Computed values

2H-SiC (space group P63mc), +2% biaxial strain in the (0001) plane by PBEsol => elastic stiffness constant C33 506.6 GPa, elastic stiffness constant C44 149.4 GPa, E_strained − E_unstrained 14.54 meV atom⁻¹, mean in-plane stress σ_∥ (positive = tensile) 11.10 GPa, ν_H 0.148, longitudinal sound velocity v_l (polycrystalline) 11.75 km/s [experiment: unstrained SiC (6H, P63mc): Poisson's ratio 0.17; unstrained SiC (phase not stated): longitudinal speed of sound 11400 m/s (ceramic, sintered, high density plate, ultrasound)]
WC-type HfS (space group P-6m2) by PBEsol => elastic stiffness constant C33 313.1 GPa, elastic stiffness constant C44 158.7 GPa, ν_H 0.245, longitudinal sound velocity v_l (polycrystalline) 5.389 km/s, shear sound speed (polycrystalline) 3.130 km/s, elastic Debye temperature θ_D 405.5 K
rhombohedral GaBAs2 (space group R3m), under biaxial strain of +2.4% in the (0001) plane by PBEsol => elastic stiffness constant C33 206.9 GPa, elastic stiffness constant C44 58.02 GPa, E_strained − E_unstrained 11.47 meV atom⁻¹, mean in-plane stress σ_∥ (positive = tensile) 4.418 GPa, ν_H 0.197, longitudinal sound velocity v_l (polycrystalline) 5.557 km/s
rhombohedral BiTlTe2 (space group R-3m) by PBEsol => elastic stiffness constant C33 43.48 GPa, elastic stiffness constant C44 33.02 GPa, ν_H 0.251, longitudinal sound velocity v_l (polycrystalline) 2.768 km/s, shear sound speed (polycrystalline) 1.596 km/s, elastic Debye temperature θ_D 163.2 K
InGaN2 (space group P3m1), +2.4% biaxial strain in the (0001) plane by PBEsol => elastic stiffness constant C33 265.6 GPa, elastic stiffness constant C44 63.14 GPa, E_strained − E_unstrained 12.87 meV atom⁻¹, mean in-plane stress σ_∥ (positive = tensile) 6.630 GPa, ν_H 0.280, longitudinal sound velocity v_l (polycrystalline) 5.955 km/s
rhombohedral InNaO2 (space group R-3m) by PBEsol => elastic stiffness constant C33 144.5 GPa, elastic stiffness constant C44 43.60 GPa, ν_H 0.253, longitudinal sound velocity v_l (polycrystalline) 5.584 km/s, shear sound speed (polycrystalline) 3.210 km/s, elastic Debye temperature θ_D 457.9 K
trigonal ordered Sc0.5In0.5N (space group P3m1) by PBE => elastic stiffness constant C33 163.0 GPa, elastic stiffness constant C44 47.74 GPa, ν_H 0.335, longitudinal sound velocity v_l (polycrystalline) 6.175 km/s, shear sound speed (polycrystalline) 3.073 km/s, elastic Debye temperature θ_D 414.5 K
tetragonal Al5CuTaW (space group P4/mmm) by r2SCAN => elastic stiffness constant C33 312.0 GPa, elastic stiffness constant C44 113.4 GPa, ν_H 0.236, longitudinal sound velocity v_l (polycrystalline) 6.088 km/s, shear sound speed (polycrystalline) 3.580 km/s, elastic Debye temperature θ_D 479.8 K